Calculated properties

β-Si3N4(0001) with 6.0 F and 6.0 NH per nm², ligand transfer F* + Si(CH3)3(NMe2) → NMe2* + SiF(CH3)3, which hands NMe2 to a top Si atom (originally bonded to 3 N and 1 F), 1.50 nm² cell by r²SCAN+rVV10 → transition-state Bader charge of the reacting F atom -0.89 e, transition-state Bader charge of the reacting N atom -1.51 e
ZrF₄ (β polymorph), (100) surface, ligand transfer F* + SiCl4 → Cl* + SiFCl3, which hands Cl to a top Zr atom (originally bonded to 6 F; already with 2 Cl in place of as many F), 1.54 nm² cell by r²SCAN+rVV10 → transition-state Bader charge of the reacting F atom -0.87 e, transition-state Bader charge of the reacting Si atom 3.03 e, transition-state Bader charge of the reacting Cl atom -0.62 e